First-principles data

Task: estimate the ωB97M(2)//PBE0-D3(BJ) result for the gas-phase reaction SnMe3(nBu) → SnHMe3 + C4H8 (C4H8: 1-butene) (remark: not checked against measurements).
Answer: reaction enthalpy at 298 K 101.6 kJ/mol